Relaxed structures from a DFT study of Mg on Si's site next to interstitial O in SiC (P63mc); 4H polytype, on the Si site with 4 C at 1.88 to 1.89 Å and the C site with 4 Si at 1.88 to 1.90 Å

They can include metastable forms, forms that only their symmetry keeps from distorting, and reference structures, such as a clean host or a free molecule. Many lattices were held, and may come from another functional. Learned potentials proposed many of the starting structures, and made any amorphous part.

A supercell with the defect (80 C, 1 Mg, 1 O and 79 Si atoms, charge -2), relaxed in r2SCAN:
161
Lattice="-6.1558 10.6622 0 7.6948 -2.6655 -10.0772 -12.3116 -5.3311 0" pbc="T T T"
Si -7.685 -2.655 -10.068
Si -6.054 -0.006 -10.068
Si -4.599 2.664 -10.075
Si 1.527 2.698 -10.076
Si -8.922 -0.076 -9.937
C -6.151 -5.337 -8.194
C -3.076 -5.34 -8.197
C -7.677 -2.669 -8.176
C -4.613 -2.673 -8.194
C -1.538 -2.662 -8.189
C 1.534 -2.664 -8.191
C 4.615 -2.669 -8.201
C -6.122 -0.01 -8.171
C -3.066 -0.003 -8.19
C 0.007 0.008 -8.196
C 3.083 0.004 -8.193
C -7.687 2.661 -8.186
C -4.611 2.663 -8.183
C -1.545 2.663 -8.192
C 1.547 2.672 -8.192
C -6.158 5.33 -8.186
C -3.086 5.33 -8.191
C 0.008 5.332 -8.21
C -9.149 -0.039 -8.097
C -10.768 2.659 -8.005
Si -6.148 -3.576 -7.559
Si -3.082 -3.573 -7.576
Si -0.001 -3.555 -7.56
Si -4.597 -0.9 -7.552
Si -1.531 -0.885 -7.563
Si 1.544 -0.884 -7.565
Si 4.627 -0.896 -7.57
Si -6.153 1.775 -7.554
Si -3.077 1.775 -7.554
Si 0.002 1.788 -7.569
Si 3.085 1.778 -7.559
Si -7.701 4.436 -7.559
Si -4.62 4.443 -7.554
Si -1.535 4.449 -7.567
Si 1.558 4.451 -7.57
Si -3.074 7.113 -7.567
Si 0.019 7.12 -7.559
Si -4.614 -6.248 -7.545
Si -7.642 -0.914 -7.493
Si -9.238 1.785 -7.536
C -7.691 -6.224 -5.67
C -9.234 -3.552 -5.664
C -6.162 -3.56 -5.662
C -3.098 -3.563 -5.692
C -10.769 -0.875 -5.671
C -4.612 -0.895 -5.662
C -1.538 -0.881 -5.677
C 1.538 -0.878 -5.675
C -6.149 1.775 -5.654
C -3.08 1.778 -5.664
C -0.002 1.797 -5.686
C -7.696 4.445 -5.655
C -4.622 4.447 -5.657
C -1.546 4.452 -5.673
C -6.162 7.115 -5.666
C -3.086 7.115 -5.669
C -7.67 -0.902 -5.618
C -12.332 1.764 -5.647
C -9.208 1.769 -5.632
C -10.774 4.461 -5.639
Si -1.572 -2.671 -5.081
Si 0.001 0.026 -5.051
Si -10.773 2.662 -5.061
Si -6.155 -5.335 -5.031
Si -10.774 -2.651 -5.048
Si -7.693 -2.678 -5.021
Si -4.625 -2.674 -5.043
Si -9.223 0.002 -5.028
Si -6.142 -0.001 -5.02
Si -3.077 -0.002 -5.041
Si 3.084 -0.006 -5.041
Si -7.689 2.666 -5.026
Si -4.614 2.668 -5.032
Si -1.54 2.679 -5.047
Si -9.242 5.333 -5.035
Si -6.16 5.341 -5.031
Si -3.082 5.343 -5.037
Si -0.003 5.335 -5.036
Si -4.618 8.011 -5.04
Si -1.539 7.992 -5.036
C -9.223 -5.34 -3.162
C -10.777 -2.65 -3.175
C -4.644 -2.672 -3.158
C -3.095 -0.001 -3.169
C -0.004 0.038 -3.19
C -10.77 2.66 -3.158
C -1.547 2.689 -3.175
C -7.773 7.979 -3.233
C -4.628 8.027 -3.152
C -7.707 -2.674 -3.139
C -12.312 -0.002 -3.149
C -9.231 0 -3.143
C -6.157 0.004 -3.139
C -13.848 2.666 -3.149
C -7.686 2.675 -3.14
C -4.617 2.675 -3.144
C -12.317 5.327 -3.143
C -9.24 5.329 -3.147
C -6.157 5.352 -3.136
C -3.088 5.353 -3.147
Si -6.257 8.897 -2.641
Si -10.752 -4.429 -2.514
Si -7.698 -4.45 -2.503
Si -12.314 -1.783 -2.524
Si -9.244 -1.777 -2.509
Si -6.172 -1.78 -2.514
Si -3.108 -1.774 -2.533
Si -13.846 0.892 -2.519
Si -10.773 0.887 -2.521
Si -7.695 0.895 -2.514
Si -4.618 0.894 -2.507
Si -1.567 0.91 -2.512
Si -12.302 3.549 -2.52
Si -15.381 3.557 -2.504
Si -9.236 3.552 -2.522
Si -6.151 3.571 -2.51
Si -3.077 3.572 -2.515
Si -10.78 6.216 -2.518
Si -7.711 6.233 -2.516
Si -4.625 6.264 -2.507
C -6.571 8.803 -0.913
C -10.586 -4.336 -0.712
C -1.749 1.024 -0.711
C -12.312 -1.786 -0.632
C -6.193 -1.771 -0.622
C -9.225 -1.737 -0.618
C -13.83 0.886 -0.62
C -10.773 0.883 -0.624
C -7.702 0.909 -0.622
C -4.666 0.897 -0.619
C -15.22 3.547 -0.609
C -9.23 3.534 -0.627
C -12.248 3.553 -0.623
C -6.149 3.581 -0.619
C -3.099 3.608 -0.622
C -13.807 6.219 -0.613
C -10.774 6.215 -0.624
C -7.748 6.168 -0.622
C -4.606 6.257 -0.604
C -9.341 8.88 -0.643
O -5.362 9.068 -0.217
Si -10.75 -2.678 -0.026
Si -7.712 -2.665 -0.002
Si -12.304 -0.022 -0.007
Si -9.229 0.014 -0.001
Si -6.177 0.007 -0.003
Si -3.095 0.02 -0.031
Mg -0.042 0.094 -0.028
Si -10.747 2.651 -0.001
Si -7.683 2.68 -0.005
Si -4.617 2.677 -0.006
Si -1.571 2.672 -0.022
Si -9.254 5.301 -0.003
Si -15.37 5.352 -0.016
Si -10.824 7.996 -0.006
Si -7.835 7.956 -0.029
